1. hexagonal Mg2Co3Ga(10-10) (space group P63/mmc), 8.4 Å thick film: DFT-PBEsol work function 3.87 eV
2. tetragonal Ag8Sb(100) (space group I4/mmm), 4.3 Å thick film: DFT-PBEsol work function 4.22 eV
3. rhombohedral IrCo(0001) (space group R-3m), 8.3 Å thick film: hybrid DFT (HSE06) work function 5.58 eV
4. NiTa2S6, neutral vacant S site (next to 1 Ni) in a sheet, periodic cell with 27 atoms: DFT-PBEsol work function 5.37 eV